Computed values

crystal & symmetry & case & functional & result & measured \\
\hline
intermetallic Mo5RuAl2 & P-4m2, tetragonal & -0.8% biaxial strain in the (110) plane & PBEsol & a 4.887 Å; c-axis lattice parameter 4.877 Å; theoretical density 9.050 g/cc; mean nearest-neighbor separation 2.505 Å; smallest first-neighbour distance of aluminum 2.710 Å; distance from Al to its farthest first-shell neighbor 2.750 Å & - \\
cesium calcium vanadium fluoride (CsCaVF7) & Cmcm, orthorhombic & - & PBE+U & a 6.800 Å; unit-cell edge length b 11.28 Å; c-axis lattice parameter 8.473 Å & - \\
Cs2SnBr3I3 & Fmm2, orthorhombic & +2.25% biaxial strain in the (001) plane & PBE & a 11.86 Å; unit-cell edge length b 11.99 Å; c-axis lattice parameter 11.51 Å; theoretical density 4.081 g/cc; mean nearest-neighbor separation 3.069 Å; smallest first-neighbour distance of iodine 2.894 Å & - \\
PtCuAl3 & P3m1 & +1% biaxial strain in the (0001) plane & PBE & a 4.282 Å; c-axis lattice parameter 5.049 Å; theoretical density 7.032 g/cc; mean nearest-neighbor separation 2.492 Å; smallest first-neighbour distance of aluminum 2.454 Å; distance from Al to its farthest first-shell neighbor 3.121 Å & - \\
HfTaNb2Si4 & Pmmm & at 20 GPa & PBE & a 3.526 Å; unit-cell edge length b 4.481 Å; c-axis lattice parameter 7.419 Å; theoretical density 9.315 g/cc; mean nearest-neighbor separation 2.551 Å & - \\
niobium tungsten molybdenum selenide (NbW2MoSe8) & Pmm2, orthorhombic & +1% uniaxial strain along [001] & rev-vdW-DF2 & a 3.335 Å; unit-cell edge length b 12.89 Å; c-axis lattice parameter 5.847 Å; theoretical density 7.848 g/cc; mean nearest-neighbor separation 2.553 Å; smallest first-neighbour distance of selenium 2.548 Å & - \\
titanium aluminum arsenide (TiAlAs) & Fdd2, orthorhombic & +2.4% biaxial strain in the (001) plane & r2SCAN & a 5.143 Å; unit-cell edge length b 9.041 Å; c-axis lattice parameter 8.443 Å; theoretical density 5.068 g/cc; mean nearest-neighbor separation 2.687 Å; smallest first-neighbour distance of titanium 2.683 Å & - \\
intermetallic W2Mo & P-3m1, trigonal & -0.75% biaxial strain in the (0001) plane & PBEsol & a 4.417 Å; c-axis lattice parameter 2.743 Å; theoretical density 16.61 g/cc; mean nearest-neighbor separation 2.707 Å; smallest first-neighbour distance of molybdenum 2.707 Å; distance from Mo to its farthest first-shell neighbor 2.743 Å & - \\
V2O5 & P-1 & +1% biaxial strain in the (100) plane & PBE+D3(BJ) & a 4.243 Å; unit-cell edge length b 6.645 Å; c-axis lattice parameter 6.759 Å; theoretical density 3.276 g/cc; mean nearest-neighbor separation 1.684 Å; smallest first-neighbour distance of oxygen 1.598 Å & unstrained V2O5 (α, Pmmn): density = 3.4 g/cm³ \\
hafnium tin oxide (HfSnO4) & Cmmm, orthorhombic & - & PBE & a 6.847 Å; unit-cell edge length b 6.897 Å; c-axis lattice parameter 3.223 Å; theoretical density 7.882 g/cc; mean nearest-neighbor separation 2.093 Å; smallest first-neighbour distance of hafnium 2.086 Å & - \\
intermetallic Co2Pd5Cu21 & P4/mmm, tetragonal & - & PBE & a 3.714 Å; c-axis lattice parameter 25.56 Å & - \\
hafnium zirconium nitride (HfZr2N3) & P-3m1, trigonal & +2.25% uniaxial strain along [0001] & PBE & a 3.212 Å; c-axis lattice parameter 8.120 Å; theoretical density 9.221 g/cc; mean nearest-neighbor separation 2.277 Å; smallest first-neighbour distance of zirconium 2.294 Å; distance from Zr to its farthest first-shell neighbor 2.334 Å & - \\
MnFeCo6 & P4/mmm & - & PBEsol & a 3.469 Å; c-axis lattice parameter 6.918 Å & - \\
hafnium manganese silicide (HfMnSi2) & Immm, orthorhombic & - & PBE & a 5.105 Å; unit-cell edge length b 7.853 Å; c-axis lattice parameter 17.11 Å & - \\
magnesium lead nitride (MgPbN2) & P3m1, trigonal & at 12 GPa & PBEsol & a 3.417 Å; c-axis lattice parameter 5.506 Å; theoretical density 7.740 g/cc; mean nearest-neighbor separation 2.044 Å; mean radius of the first coordination shell around the lead site 2.072 Å & - \\
indium sulfide (InS) & I4/mcm, tetragonal & -0.75% uniaxial strain along [001] & PBE & a 7.956 Å; c-axis lattice parameter 6.622 Å; theoretical density 4.655 g/cc; mean nearest-neighbor separation 2.711 Å; smallest first-neighbour distance of sulfur 2.510 Å; distance from S to its farthest first-shell neighbor 2.510 Å & unstrained InS (Pnnm): density = 5.18 g/cm³ \\
BaZr3O6 & R32 & at 10 GPa & PBEsol & a 5.898 Å; c-axis lattice parameter 12.77 Å; theoretical density 6.566 g/cc; mean nearest-neighbor separation 2.096 Å; smallest first-neighbour distance of oxygen 2.019 Å; distance from O to its farthest first-shell neighbor 2.223 Å & - \\
intermetallic AgCuSn & I4/mmm, tetragonal & -2.4% uniaxial strain along [110] & PBE & a 4.197 Å; c-axis lattice parameter 12.87 Å; theoretical density 8.505 g/cc; mean nearest-neighbor separation 2.746 Å; smallest first-neighbour distance of tin 2.805 Å; distance from Sn to its farthest first-shell neighbor 3.020 Å & - \\
NiAuMg2 & P4/mmm & -1% biaxial strain in the (110) plane & PBE & a 4.437 Å; c-axis lattice parameter 3.283 Å; theoretical density 7.820 g/cc; mean nearest-neighbor separation 2.760 Å; smallest first-neighbour distance of magnesium 2.760 Å; distance from Mg to its farthest first-shell neighbor 3.283 Å & - \\
In2AsSb & P3m1, trigonal & - & PBE & a 4.511 Å; c-axis lattice parameter 7.423 Å; theoretical density 5.412 g/cc; mean nearest-neighbor separation 2.725 Å; smallest first-neighbour distance of arsenic 2.680 Å; distance from As to its farthest first-shell neighbor 2.731 Å & - \\
AgMnF5 & Immm & - & PBE+U & a 3.915 Å; unit-cell edge length b 6.643 Å; c-axis lattice parameter 8.051 Å & - \\
intermetallic V3Fe8Al & P3m1, trigonal & - & PBE & a 4.661 Å; c-axis lattice parameter 7.600 Å & - \\
intermetallic Ag2Ni3Sn2 & C2/m, monoclinic & -1.5% uniaxial strain along [010] & PBE & a 12.10 Å; unit-cell edge length b 3.996 Å; c-axis lattice parameter 5.417 Å; theoretical density 8.497 g/cc; mean nearest-neighbor separation 2.597 Å; smallest first-neighbour distance of silver 2.664 Å & - \\
intermetallic Zr2Pd5Zn5 & Cm, monoclinic & -1.6% biaxial strain in the (001) plane & PBE & a 8.960 Å; unit-cell edge length b 5.139 Å; c-axis lattice parameter 8.872 Å; theoretical density 8.884 g/cc; mean nearest-neighbor separation 2.641 Å; smallest first-neighbour distance of palladium 2.494 Å & - \\